{"formula": "Cs3Au2I", "sg": "C2/m", "case": "ordered C2/m structure", "xc": "DFT (r2SCAN)", "energy relative to the Immm order [meV/atom]": -1.696}
{"formula": "GaAlTe2", "sg": "P-6m2", "xc": "r²SCAN+D3(BJ)", "elastic constant C13 [GPa]": 8.06, "elastic constant C33 [GPa]": 26.43, "elastic constant C44 [GPa]": 8.09, "Poisson's ratio (Hill average)": 0.239}
{"formula": "In2AlP2As", "sg": "P3m1", "case": "(0001) plane strained biaxially by +1.6%", "xc": "DFT-PBEsol", "mean electron mass [electron masses]": 0.06}
{"formula": "AgAlS2 (silver aluminum sulfide)", "sg": "Amm2", "xc": "r²SCAN+D4", "median energy of the optical transitions [eV]": 6.229}
{"formula": "LiCa5Zn5Sn", "sg": "Imm2", "xc": "DFT (r2SCAN)", "density of states within about 0.4 eV of the Fermi level [states/eV per atom]": 0.505}
{"formula": "FeIr2Co", "sg": "Pmmn", "case": "(001) plane strained biaxially by +2%", "xc": "PBEsol+SOC", "net moment [μB per atom]": 0.64}
{"formula": "Hg5ZnSe5Te", "sg": "P3", "case": "(0001) plane strained biaxially by +2%", "xc": "DFT-PBEsol", "energy relative to the unstrained cell [meV/atom]": 5.432, "mean in-plane stress, positive in tension [GPa]": 1.632}
{"formula": "rhombohedral bismuth telluride", "sg": "R-3m", "xc": "HSE06+D3", "mean electron mass [electron masses]": 0.12, "lab value": "electron mass = 0.58 m_e (tetradymite, density-of-states)"}